Calculated properties

Task: estimate the DFT (r2SCAN) result for the (110) surface plane of Zr4NiZn3 intermetallic (P4/mmm, no. 123) (11.5 Å film).
Answer: E_vac − EF 4.05 eV

Task: estimate the DFT (r2SCAN) result for the (100) surface plane of PtAuCuIn intermetallic (I-4m2, no. 119) (6.0 Å film).
Answer: E_vac − EF 4.50 eV

Q: What does DFT (r2SCAN) give for the (110) surface plane of Ta3Ag2 intermetallic (I4/mmm, no. 139) (9.5 Å film)?
A: The E_vac − EF is 4.63 eV.

Task: estimate the r2SCAN+rVV10 result for the (100) surface plane of yttrium nickel phosphide YNiP2 (I-4m2, no. 119) (7.5 Å film).
Answer: E_vac − EF 3.95 eV

Task: estimate the DFT-PBEsol result for the (110) surface of Hf4VN4 (I4/m) (14.6 Å film).
Answer: E_vac − EF 2.96 eV

Task: estimate the DFT (LDA) result for a thin film exposing the (001) face of Co2PtNi2 intermetallic (about 8 Å thick ({110} on the underlying tetragonal axes)).
Answer: E_vac − EF 4.57 eV

Task: estimate the DFT (r2SCAN) result for a thin film exposing the (10-10) face of MgSc3In2 intermetallic (about 9 Å thick ({211} on the underlying cubic axes), with Pb for the outermost In).
Answer: E_vac − EF 3.50 eV

Q: What does DFT (r2SCAN) give for the (100) surface plane of rhodium nickel boride Rh3NiB2 (C2/m, no. 12) (16.4 Å film)?
A: The E_vac − EF is 4.80 eV.

Task: estimate the hybrid DFT (HSE06) result for the (001) surface of Mg5Rh6Cu (Immm) (13.0 Å film).
Answer: E_vac − EF 4.27 eV

Q: What does DFT-PBEsol give for the (10-10) surface plane of yttrium nickel gallium silicide Y3NiGa3Si2 (P-62m, no. 189) (5.9 Å film)?
A: The E_vac − EF is 3.39 eV.

Task: estimate the DFT (r2SCAN) result for the (10-10) surface plane of calcium gold antimonide Ca6AuSb2 (P-62m, no. 189) (14.2 Å film).
Answer: E_vac − EF 2.70 eV

Q: What does DFT (r2SCAN) give for the (100) surface of Pd4Au3Sn (I4/mmm) (6.3 Å film)?
A: The E_vac − EF is 4.93 eV.

Q: What does DFT (r2SCAN) give for the (10-10) surface plane of lanthanum nickel silicide LaNi3Si2 (P6_3/mmc, no. 194) (6.8 Å film)?
A: The E_vac − EF is 4.26 eV.

Q: What does rMS-RPBEl give for a (0001) film of Ru2IrO6 (about 8 Å thick ({111} on the underlying cubic axes), with Se for the outermost O)?
A: The E_vac − EF is 5.05 eV.

Task: estimate the DFT-PBEsol result for Ti3Zr2C2N3 (100) (C2/m, no. 12) (4.5 Å film).
Answer: E_vac − EF 3.97 eV

Q: What does r2SCAN+rVV10 give for the (110) surface plane of CrRh intermetallic (P4/mmm, no. 123) (5.5 Å film)?
A: The E_vac − EF is 4.60 eV.

Task: estimate the HSE12s result for a 2D sheet of vanadium tin selenide V2Sn3Se10 (C2/m, no. 12) (2 layers) (remark: doubtful: this k-mesh is coarse for a metal).
Answer: E_vac − EF 6.28 eV

Q: What does BEEF-vdW give for the (010) surface of Ru3Co2Ni2 (Cm) (3.9 Å film)?
A: The E_vac − EF is 4.61 eV.

Q: What does r2SCAN+D3(BJ) give for a sheet of VPt4S3Se7 (Cm) (2 layers) (remark: doubtful)?
A: The E_vac − EF is 5.23 eV.

Task: estimate the DFT-PBEsol result for the (10-10) surface of LaRhIn (P-62m) (19.6 Å film).
Answer: E_vac − EF 2.95 eV

Task: estimate the hybrid DFT (HSE06) result for a thin film exposing the (100) face of scandium manganese silicide ScMnSi (about 8 Å thick (on the ordered crystal's own axes)) (remark: doubtful).
Answer: E_vac − EF 3.68 eV

Q: What does DFT (r2SCAN) give for a thin film exposing the (110) face of RhPtPd2Ga2 intermetallic (about 7 Å thick (on the ordered crystal's own axes), with Sn for the outermost Ga)?
A: The E_vac − EF is 4.64 eV.

Q: What does HSE06+D3(BJ) give for a sheet of NbSe5 (Cmcm) (3 layers) (remark: doubtful)?
A: The E_vac − EF is 4.34 eV.

Task: estimate the hybrid DFT (HSE06) result for I substituting for Te (6-fold site) in a sheet of Bi3Te4 (6.25% I).
Answer: E_vac − EF 4.34 eV

Q: What does DFT-PBEsol give for the (001) surface of Ba2PdO3 (Immm) (19.8 Å film)?
A: The E_vac − EF is 2.29 eV.

Q: What does r2SCAN+SOC give for the (110) surface plane of Ir3PtAl4 intermetallic (P4/mmm, no. 123) (4.1 Å film)?
A: The E_vac − EF is 5.02 eV.

Task: estimate the DFT (r2SCAN) result for the (001) surface of MnB (Cmcm) (17.6 Å film).
Answer: E_vac − EF 4.53 eV

Q: What does r2SCAN+rVV10 give for an Ag substitutional on Sn (AgSn) in a sheet of SnAt2 (1 in 12)?
A: The E_vac − EF is 5.49 eV.

Q: What does BEEF-vdW give for the (10-10) surface plane of PtNi3 intermetallic (R-3m, no. 166) (6.0 Å film)?
A: The E_vac − EF is 5.17 eV.

Task: estimate the DFT (LDA) result for the (100) surface plane of lanthanum bismuth antimonide LaBi2Sb2 (Cmcm, no. 63) (9.0 Å film).
Answer: E_vac − EF 4.02 eV

Task: estimate the DFT-PBEsol result for the (001) surface plane of Ca6Pt5Au intermetallic (Immm, no. 71) (14.7 Å film).
Answer: E_vac − EF 2.98 eV

Q: What does DFT (r2SCAN) give for the (10-11) surface plane of CoNi intermetallic (P-3m1, no. 164) (4.1 Å film)?
A: The E_vac − EF is 4.38 eV.